Simulation summary

At the DFT (r2SCAN) level, interstitial Ni at the As core of the vacancy-type Frank partial dislocation in gallium arsenide GaAs (#216) (Burgers vector 1/3⟨111⟩, line along ⟨110⟩, fault plane (111), lowest core structure found, one defect per 16.0 Å of line) shows a shortest interatomic distance from Ni in the bulk crystal (charge state 0) of 2.39 Å, a Löwdin charge of Ni in the bulk, charge state 0 of 0.48 e and a defect-induced volume change upon relaxation in the bulk, charge 0 of 7.4 Å^3.
At the DFT (r2SCAN) level, interstitially incorporated Ni in amorphous Ta₃N₅ (charge +3, mean over cells' lowest sites) (remark: this method missed its lab check; a learned potential made the glass) shows a first-neighbour distance of the Ni atom of 1.83 Å.
At the DFT (r2SCAN) level, an extra Ni atom in borophosphosilicate glass with three B and two P to 14 Si (charge +1, mean over cells' lowest sites) (remark: this method missed its lab check; the glass is a bond-switching model) shows a first-neighbour distance of the Ni atom of 1.91 Å.